Simulation summary

r2SCAN gives the recoil ejection of HfCl3 from the surface of amorphous HfO₂ after 5.0 per nm² O-to-2 Cl replacements on the bare surface (outward normal recoil of the whole HfCl₃ group, 1 Hf-O and 2 Hf-Cl bonds to the surface, Hf 1.94 Å below the highest atom, 1.19 nm² cell at 0 K) (remark: a learned potential made the glass) an interatomic distance in the Hf–O bond to the surface before momentum transfer of 2.24 angstrom, a mean hafnium-chlorine bond length to the surface before the kick of 2.67 angstrom, a mean d_Hf-Cl within the group before the kick of 2.32 angstrom, a Q_Bader(group) before recoil of 0.63 e, a pre-recoil Bader charge QB of the Hf that receives the kick of 2.38 e and an average QTAIM charge of the Cl atoms directly bonded to it before the impulse of -0.67 e.